According to r²SCAN+rVV10, UTl₂O₆ (space group No. 150) has a magnetization M of 0.00 Bohr magnetons per atom.
At the r²SCAN+U level, Ti₁₁SrO₂₀ (space group No. 2) shows a largest atomic magnetic moment of 0.62 μB and a net magnetization of 0.00 T.